Calculated properties

According to PET-MAD, on structures that it relaxed and DFT didn't, the (10-11) Y<sub>3</sub>Pd<sub>2</sub> surface [R-3] (remark: on (10−11), next to Y) has an energy barrier for dissociating gaseous CH<sub>4</sub> on the surface from a machine learning force field (MLFF), with structures optimised by the same model of 0.464 eV, an energy barrier for CH<sub>4</sub>(ads) dissociation from a machine learning force field (MLFF), with structures optimised by the same model of 0.77 eV, a CH<sub>4</sub> dissociation TS energy from a machine-learning potential on structures it optimized of 0.46 eV and a MLIP energy of adjacent coadsorbed CH<sub>4</sub> fragments (MLIP-relaxed structures) of -1.03 eV.
According to PET-MAD, on structures that it relaxed and DFT didn't, the (010) surface of Ti2Sn3 [Cmce] (remark: on (010), next to Ti) has an energy barrier for dissociating gaseous CH<sub>4</sub> on the surface from a machine learning force field (MLFF), with structures optimised by the same model of 0.91 eV, an energy barrier for CH<sub>4</sub>(ads) dissociation from a machine learning force field (MLFF), with structures optimised by the same model of 1.22 eV, a CH<sub>4</sub> dissociation TS energy from a machine-learning potential on structures it optimized of 0.91 eV and a MLIP energy of adjacent coadsorbed CH<sub>4</sub> fragments (MLIP-relaxed structures) of 0.27 eV.